Simulation summary

Q: What does LDA give for Hg<sub>Zn</sub> in Ga<sub>2</sub>SSe<sub>3</sub>Zn (P1, no. 1) (1 out of 5) (remark: doubtful: it includes the strain energy of another functional's geometry)?
A: The substitution energy is 0.98 eV.

Task: estimate the AM05 result for a (100) slab of MoNi<sub>8</sub> (I4/mmm, no. 139) (11.2 Å thick film) (remark: doubtful: the cells may be in different spin or electronic states, so their differences needn't come from the stated change).
Answer: N(E) within ~0.2 eV of E<sub>F</sub> 1.680 states/eV per atom

Q: What does TM give for Vac<sub>Se</sub>[0] (next to 1 Mo and 2 V) in MoSe<sub>4</sub>V (Pmma, no. 51) (cell size N<sub>atoms</sub> = 24) (remark: doubtful)?
A: The net magnetic moment of the simulation cell (spin only) is 1.464 Bohr magnetons.

Q: What does HISS give for Ba4CaZn (P4/mmm)?
A: The N(E) within ~0.4 eV of E<sub>F</sub> is 1.119 states/eV per atom.

Task: estimate the GGA-PBEsol result for O<sub>N</sub> in a sheet of AlB<sub>2</sub>N<sub>3</sub> (dopant: O, 16.7%) (remark: doubtful).
Answer: conduction band minimum below the vacuum level 2.94 eV

Q: What does r²SCAN give for Y<sub>Pd</sub> in L12 FePd<sub>3</sub> (1 out of 24)?
A: The substitution energy is -0.96 eV.

Task: estimate the rev-vdW-DF2 result for a two-dimensional crystal of Hf<sub>3</sub>S<sub>2</sub>SeTe<sub>3</sub> (Cm, no. 8) (1L nanosheet).
Answer: N(E) within ~0.2 eV of E<sub>F</sub> 0.190 states/eV per atom

Task: estimate the r²SCAN result for Ga substituting for Si (next to 3 C) in Ge2SiC (Pm) (1 in 6).
Answer: N(E) within ~0.4 eV of E<sub>F</sub> 0.074 states/eV per atom

Task: estimate the r²SCAN result for InSn2Sb3 (I4/mmm).
Answer: unit-cell parameter a 4.342 angstrom and lattice parameter c 18.26 angstrom

Task: estimate the GGA-PBEsol result for the (11-20) surface of KMnSbI6 (P312) (7.6 Å film).
Answer: surface energy σ 0.09 J/m2

Q: What does vdW-DF3-opt2 give for the (100) surface of ScCoBN (P4/nmm) (6.6 Å film)?
A: The N(E) within ~0.2 eV of E<sub>F</sub> is 0.544 states/eV per atom.

Q: What does HSE give for a (11-20) slab of ClHNiO (P6<sub>3</sub>mc, no. 186) (5.0 Å thick film)?
A: The computed band gap E<sub>g</sub> is 3.74 eV.

Q: What does GGA-PBEsol give for Ag<sub>6</sub>Cu (Immm, no. 71)?
A: The N(E) within ~0.4 eV of E<sub>F</sub> is 0.262 states/eV per atom, the isotropic shear modulus μ (Hill approximation) is 34.31 GPa, the Hill-averaged Young's modulus is 94.24 GPa, the Poisson's ratio (Hill) is 0.373, the longitudinal acoustic velocity (polycrystalline average) is 4.009 km s⁻¹ and the aggregate shear-wave velocity V<sub>S</sub> is 1.802 km s⁻¹.

Q: What does MACE-MPA-0 (machine-learned potential) give for a (100) slab of Ca<sub>2</sub>CuFeO<sub>3</sub>Se (P4/nmm, no. 129) (9.5 Å thick film)?
A: The surface energy σ is 0.74 J/m2.

Task: estimate the GGA-PBEsol result for a (101) slab of Ga<sub>2</sub>Ni<sub>4</sub>Sr (I4/mcm, no. 140) (5.2 Å thick film).
Answer: workfunction 3.31 eV

Task: estimate the PBEsol+D3(BJ) result for the (11-20) surface of CdHg2Zn2S5 (R3m) (6.0 Å film).
Answer: computed direct gap E<sub>g</sub>,dir 1.865 eV

Task: estimate the GGA-PBEsol result for Zn substituting for Ge in alpha-quartz GeO2 (P3121) (1 in 9).
Answer: substitution energy 5.40 eV

Q: What does r²SCAN+D3(BJ) give for GeLa<sub>8</sub>S<sub>3</sub>Te<sub>4</sub> (R-3m, no. 166)?
A: The N(E) within ~0.4 eV of E<sub>F</sub> is 0.447 states/eV per atom.

Q: What does LDA give for a two-dimensional crystal of AsBrCdHg (Pmma, no. 51) (2-layer)?
A: The VBM depth below vacuum is 5.66 eV.

Q: What does GGA-PBEsol give for the (010) surface of Nb2TiC3 (C2/m) (9.3 Å film)?
A: The surface energy σ is 3.58 J/m2.

Task: estimate the r²SCAN+SOC result for Nb4WSi3 (I4/mcm) (remark: doubtful: it includes the strain energy of another functional's geometry).
Answer: formation enthalpy -0.63 eV/atom

Task: estimate the HSE12s result for a (0001) slab of AgAu<sub>2</sub>Zn<sub>4</sub> (R-3m, no. 166) (13.8 Å thick film) (remark: doubtful: it includes the strain energy of another functional's geometry).
Answer: surface energy σ 0.84 J/m2

Task: estimate the r²SCAN result for Pt substituting for Fe (site 2 of 4) in MnFe4PdNi4 (P4mm) (25% Pt).
Answer: N(E) within ~0.4 eV of E<sub>F</sub> 0.791 states/eV per atom, spin polarization ratio near the Fermi energy -59.34 % and maximum atom-resolved spin moment 3.895 Bohr magnetons

Q: What does GGA-PBEsol give for V<sub>Te</sub>[0] (next to 4 Zn) in MgSeTe<sub>3</sub>Zn<sub>3</sub> (Cm, no. 8) (cell size N<sub>atoms</sub> = 32)?
A: The computed widest band gap in the vicinity of the Fermi level is 0.836 eV and the computed energy of the lowest unoccupied state relative to the highest occupied state is 0.836 eV.